Computed values

| compound | space group | method | remark | total magnetic moment per atom [Bohr magnetons per atom] |
|---|---|---|---|---|
| triclinic IrSc4BiSb4I30 | P1, #1 | r2SCAN+D3 | - | 0.00 |
| tetragonal UBaSiO6 | P42/m, #84 | DFT (r2SCAN) | - | 0.00 |
| tetragonal Ga2Fe4Ca | P42/mnm, #136 | DFT (r2SCAN) | - | 1.44 |
| sodalite-type WAl6Sr4O16 | I-43m, #217 | DFT (r2SCAN) | - | 0.00 |
| monoclinic CuGeAsTe | P2/m, #10 | r2SCAN+rVV10 | - | 0.00 |
| monoclinic ThGeS4 | P21/c, #14 | r2SCAN+rVV10 | - | 0.00 |
| tetragonal ZnLiCsGeP4 | I-4, #82 | r2SCAN+rVV10 | - | 0.00 |
| monoclinic Nb3TaN5 | Cm, #8 | DFT-PBEsol | - | 0.00 |
| Cu3Mg2AsO6 | C2/m | DFT (r2SCAN) | - | 0.00 |
| Sr3LuScO6 | R-3c | DFT (r2SCAN) | - | 0.00 |
| cubic Ru2ZrSc | Fm-3m, #225 | DFT (r2SCAN) | - | 0.00 |
| tetragonal GaNiPr | P4/nmm, #129 | DFT (r2SCAN) | 4f moments left out | 0.00 |
| monoclinic WSn3O6 | C2/c, #15 | DFT (r2SCAN) | - | 0.00 |
| triclinic Al3Ga5GeO14 | P1, #1 | DFT-PBEsol | - | 0.00 |
| orthorhombic Cu17Ca7O24 | Pmm2, #25 | r2SCAN+U | - | 0.00 |
| monoclinic Al3Ti2 | C2/m, #12 | DFT-PBEsol | - | 0.00 |